DFT results

reaction Ru(EtCp)2* → Ru(EtCp)* + (EtCp)* on Ru(10-15) precovered with 1.2 (EtCp) per nm², 1.69 nm² of surface per periodic cell
functional: rev-vdW-DF2
stretched Ru-C bond length in the TS geometry (bond breaking): 2.66 Å
imaginary frequency of the transition state (magnitude, rigid slab): 55 cm^-1
q$_{ads}$(TS), net Bader charge: -0.40 e
change in forward activation energy on including zero-point energy: -0.01 eV